{"formula": "MgPb4SnSe5S", "sg": "No. 6", "xc": "DFT (LDA)", "energy of mixing from MgPb4SnS6 and MgPb4SnSe6 in the P2/m structure [meV/atom]": 4.387}